Mg3ZnO4 [Pmmm, No. 47] by HSE06+BSE => binding energy of the lowest direct exciton 0.616 eV, refractive index at 589 nm with excitons 1.871
hafnon (hafnium orthosilicate), at 10 GPa by HSE06+BSE => binding energy of the lowest direct exciton 1.005 eV, energy of the lowest bright exciton 6.467 eV, refractive index at 589 nm with excitons 2.053
Mg3Nb2O8 [C2/m, No. 12], -3% uniaxial strain along [001] by HSE06+BSE => binding energy of the lowest direct exciton 1.658 eV, energy of the lowest bright exciton 4.820 eV, refractive index at 589 nm with excitons 1.965
Na5CuO2Te [P4/mmm, No. 123] by G0W0+BSE => binding energy of the lowest direct exciton 1.589 eV
SrCaF4 [I41/amd, No. 141] by HSE06+BSE => binding energy of the lowest direct exciton 1.205 eV, refractive index at 589 nm with excitons 1.523
gallium orthoniobate (GaNbO4) [C2/m, No. 12] by HSE06+BSE => binding energy of the lowest direct exciton 1.006 eV, energy of the lowest bright exciton 4.671 eV, refractive index at 589 nm with excitons 2.154
VSbO5 [P4/nmm, No. 129] by G0W0+BSE => binding energy of the lowest direct exciton 1.098 eV, energy of the lowest bright exciton 3.727 eV, refractive index at 589 nm with excitons 2.104
gurimite (barium orthovanadate), at 8 GPa by HSE06+BSE => binding energy of the lowest direct exciton 1.815 eV, energy of the lowest bright exciton 3.938 eV, refractive index at 589 nm with excitons 2.041
CsPSO2 [Immm, No. 71] by HSE06+BSE => binding energy of the lowest direct exciton 2.899 eV
LiO2Cl [Cmcm, No. 63] by HSE06+BSE => binding energy of the lowest direct exciton 3.263 eV, energy of the lowest bright exciton 3.920 eV
BaCO3 [Ama2], on the lattice of SrCO3 by HSE06+BSE => binding energy of the lowest direct exciton 2.146 eV, refractive index at 589 nm with excitons 1.782 [expt.: unstrained BaCO3 (aragonite type, Pnma): refractive index 1.62 (average over the principal directions)]
CsNO3 [Pmmn], +1% biaxial strain in the (100) plane by HSE06+BSE => binding energy of the lowest direct exciton 4.128 eV